DFT results

According to r2SCAN with HSE06's shift, amorphous germanium-arsenic-tellurium (8 at.% Ge, 24 at.% As and 68 at.% Te) (remark: a learned potential made the glass) has a refractive index at 1550 nm of 4.445.